First-principles data

Calculations on the reaction O2* → 2 O* on Ru(0001) precovered with 1.3 dmbd per nm² (1.59 nm² cell, dmbd: 2,3-dimethylbutadiene) with rev-vdW-DF2 yield a r‡(O–O), breaking bond of 1.56 angstrom, an absolute value of the transition-state imaginary frequency, frozen slab of 434 cm⁻¹, a Bader charge on the adsorbate in the transition state (net) of -0.95 e and a zero-point vibrational energy correction to the forward reaction barrier of -0.03 eV. With rev-vdW-DF2, we obtain for O3(ads) → O2(ads) + O(ads) on Rh(111) at an O precoverage of 6.0 nm⁻² (supercell area of 1.01 nm²) a r‡(O–O), breaking bond of 1.53 angstrom, an absolute value of the transition-state imaginary frequency, frozen slab of 331 cm⁻¹, a Bader charge on the adsorbate in the transition state (net) of -0.69 e and a zero-point vibrational energy correction to the forward reaction barrier of -0.02 eV.